Calculated properties

[r²SCAN on HSE06 geometries] 4H-SiC [P63mc], C on Si's site next to Mg on Si's site, 4H polytype, charge -1, spin 1/2, on the quasi-cubic site of Si and the quasi-cubic site of Si, about C1 symmetry, nucleus: Si with 4 C at 1.86 to 1.93 Å, 1.93 Å from the atom with the most spin, mean of 2 alike: Voronoi atomic spin population ρ = 0.002 electrons
[binary-encounter-Bethe (BEB) theory on G0W0 levels//ωB97X-D3(BJ)] gaseous CF2BrCF2Br, name: 1,2-dibromotetrafluoroethane (remark: not checked against measurements): total electron ionization cross section at 12 eV = 0.108 Å², total electron ionization cross section at 15 eV = 1.53 Å², total electron ionization cross section at 20 eV = 4.23 Å², total electron ionization cross section at 30 eV = 8.89 Å², total electron ionization cross section at 50 eV = 13.3 Å², total electron ionization cross section at 70 eV = 14.7 Å²
[RPBE] single Y adatom on the Ru(0001) surface (remark: the same calculation in r2SCAN+rVV10 missed its lab check on barriers): activation energy for adatom hopping along the easiest direction = 0.179 eV
[LAK with a full core hole on r²SCAN geometries] InGaZnO4 quenched into the amorphous state at 270 K ps⁻¹, O atom (neighbours Zn at 1.90 Å (which has 4 O), Zn at 1.95 Å (4 O), In at 2.09 Å (5 O), Zn at 2.09 Å (5 O); 3.29 Å from the defect) at an O vacancy (charge 0; the missing O was bonded to 1 In, 1 Ga and 1 Zn; nearest metals Ga at 1.6 Å, In at 2.4 Å, Zn at 2.5 Å, Zn at 2.8 Å and In at 3.0 Å), broadened by 1 eV, energy scale aligned to the experimental peak of ZnO (remark: not checked against measurements; a learned potential made the glass; it may ionize in a larger cell): oxygen K-edge photoabsorption cross section at peak 1 of 4 = 0.75 Mb, oxygen K-edge photoabsorption cross section at peak 2 of 4 = 0.70 Mb, O K-edge absorption cross section at the 3rd of 4 peaks = 0.92 Mb, maximum cross-section of the 4th of 4 peaks in the O K-edge absorption spectrum = 0.48 Mb